Computed values

According to DFT-PBEsol, a single Mo adatom on Si(110), with one H on each top Si atom (including any reaction with the surface) (remark: the same calculation in r2SCAN+rVV10 missed its lab check; it reacts with the surface, and a lower structure may well be missing) has a binding energy relative to the free atom (positive = bound) of 4.67 eV.
At the DFT-PBEsol level, a single Ti adatom on hydroxylated α-Al2O3(0001), with 15.3 bridging OH per nm² (including any reaction with the surface) (remark: the same calculation in r2SCAN+rVV10 missed its lab check; it reacts with the surface, and a lower structure may well be missing) shows a binding energy relative to the free atom (positive = bound) of 1.50 eV.
At the DFT-PBEsol level, a single Pd adatom on a clean WC(0001) slab terminated by W (non-reacted adsorption configuration) (remark: the same calculation in r2SCAN+rVV10 missed its lab check) shows a binding energy relative to the free atom (positive = bound) of 4.90 eV.
According to RPBE, an isolated Rh adatom on Cu(100) (non-reacted adsorption configuration) (remark: the same calculation in r2SCAN+rVV10 missed its lab check) has a binding energy relative to the free atom (positive = bound) of 3.55 eV.
At the r2SCAN+rVV10 level, a single Mo atom adsorbed on clean InP(110) (allowing chemical reaction with the surface) (remark: this method missed its lab check; it reacts with the surface, and a lower structure may well be missing) shows a binding energy relative to the free atom (positive = bound) of 3.45 eV.
At the DFT-PBEsol level, a single Mo adatom on α-cristobalite SiO2(101) with 4.9 Si-H per nm² (unreacted with the surface) (remark: the same calculation in r2SCAN+rVV10 missed its lab check; rests on an intact structure that is metastable against reacting with the surface) shows a binding energy relative to the free atom (positive = bound) of 0.12 eV.
According to r2SCAN+rVV10, a single Mo adatom on a WSe2 monolayer (non-reacted adsorption configuration) (remark: this method missed its lab check) has a binding energy relative to the free atom (positive = bound) of 0.72 eV.
At the r2SCAN+rVV10 level, an isolated Bi adatom on Co(0001) (non-reacted adsorption configuration) (remark: this method missed its lab check) shows a binding energy relative to the free atom (positive = bound) of 3.57 eV.
According to r2SCAN+rVV10, a single Au adatom on θ-TaN(0001), with a full layer of NH in the places of the next N (non-reacted adsorption configuration) (remark: this method missed its lab check; the program warned about an electronic state; the slab's magnetism may be an artefact; an idealized termination) has a binding energy relative to the free atom (positive = bound) of 1.32 eV.
According to r2SCAN+rVV10, an isolated Au adatom on Ru(0001) (non-reacted adsorption configuration) (remark: this method missed its lab check; the program warned about an electronic state) has a binding energy relative to the free atom (positive = bound) of 3.75 eV.
According to DFT-PBEsol, an isolated Ni adatom on Ti(0001) (non-reacted adsorption configuration) (remark: the same calculation in r2SCAN+rVV10 missed its lab check; the program warned about an electronic state; the slab's magnetism may be an artefact) has a binding energy relative to the free atom (positive = bound) of 5.60 eV.
At the rev-vdW-DF2 level, a single Mo adatom on monolayer MoTe2 (unreacted with the surface) (remark: the same calculation in r2SCAN+rVV10 missed its lab check; an atom lies within the surface) shows a binding energy relative to the free atom (positive = bound) of 3.95 eV.